compound  space group  case  method  unit-cell edge length a [Å]  cell parameter along the c axis [Å]  density [g/cm³]  mean nearest-neighbor separation [Å]  shortest Zn–X distance (X in the first shell) [Å]  maximum first-shell Zn–neighbour separation r_max [Å]
trigonal Ni1 Sc3 Zn2  P-3m1  under 9 GPa  r2SCAN  4.496  5.526  5.568  2.734  2.735  3.217